Simulation summary

AsIn2AlO6 (R3) | r2SCAN | average electron effective mass 1.37 m_e
Ba2LaO6Ta (#148), -0.75% uniaxial strain along [1-100] | rSCAN (remark: doubtful) | average electron effective mass 0.76 m_e
Au4Ba2S5SeSn2Te2 (#1) | HLE16 (remark: doubtful) | average electron effective mass 0.92 m_e
Bi6SeTe8 (#156) | rev-vdW-DF2 (remark: doubtful: the gap is so narrow that the bands may be inverted) | average electron effective mass 0.11 m_e
AgAuZnSiS4 (I-4) | GLLB-SC | average electron effective mass 0.20 m_e
Al4As3Ga2P3 (#156) | GAM (remark: doubtful) | average electron effective mass 0.33 m_e
SSc4SeTe4 (#6) | HSE06+D3 | average electron effective mass 0.48 m_e
AgFRaS (#129), +1.5% uniaxial strain along [001] | PBEsol | average electron effective mass 0.26 m_e
C4Si (#160), +2.4% uniaxial strain along [0001] | PBEsol | average electron effective mass 0.42 m_e
Hg2Mg3SeTe4 (#160), +2% biaxial strain in the (0001) plane, other dimensions held | r2SCAN | average electron effective mass 0.08 m_e
C7H6N2 (P21), at 1.5 GPa | LDA (remark: doubtful) | average electron effective mass 3.02 m_e
Ca2MoO5 (#107) | r2SCAN (remark: doubtful) | average electron effective mass 4.29 m_e
B4InPSb4 (#82) | SCAN+rVV10 | average electron effective mass 0.34 m_e
Ba4Zn2PNAs2 (Pm), -1% biaxial strain in the (001) plane | BLYP+D3(BJ) (remark: doubtful) | average electron effective mass 0.73 m_e
C4H4AlI3N2 (#2), on the lattice of C4H4GaI3N2 | HSE06+D3(BJ) (remark: doubtful) | average electron effective mass 4.70 m_e
Cu2HgS4Ti (#121), +2.25% uniaxial strain along [100] | r2SCAN | average electron effective mass 0.67 m_e
Cd3HgSSe3 (#156) | HLE17 | average electron effective mass 0.13 m_e
Cr2GaNaO8 (#12), +3.6% biaxial strain in the (100) plane | PBEsol | average electron effective mass 2.28 m_e
HgPb3Se2Te2 (#166) | PBEsol (remark: doubtful: the gap is so narrow that the bands may be inverted) | average electron effective mass 0.15 m_e
BaO (#221), on the lattice of SrO | AK13 | average electron effective mass 0.47 m_e; vs measured: unstrained BaO (phase not stated): electron mass = 0.59 m_e (600 K, Hall mobility)
double perovskite NiO6Sr2W (#87) | vdW-DF-cx (remark: doubtful) | average electron effective mass 0.71 m_e
S3Sr (#41), -2.4% biaxial strain in the (001) plane | r2SCAN (remark: doubtful: two programs disagree under PBEsol) | average electron effective mass 0.79 m_e
ClPSe (#11) | rev-vdW-DF2 | average electron effective mass 0.51 m_e
LaNa2S4Y (#10) | BLYP (remark: doubtful) | average electron effective mass 0.62 m_e
ScGaAl2N4 (P1) | r2SCAN | average electron effective mass 0.31 m_e
C10H6O2 (#2) | HSE06+D3 (remark: doubtful) | average electron effective mass 2.34 m_e
CCl6In4O (#160) | optB86b-vdW | average electron effective mass 1.10 m_e
AuNaS (Cmcm) | PBEsol (remark: doubtful) | average electron effective mass 0.45 m_e
C5H3Cl2HgI2Bi (C2/c) | LDA | average electron effective mass 1.48 m_e
CsCl-type SrTe (Pm-3m) | M06-SX | average electron effective mass 0.33 m_e
BiISe (#11) | LDA (VWN) | average electron effective mass 0.22 m_e
CaLaAlS4 (P21/m) | r2SCAN | average electron effective mass 0.59 m_e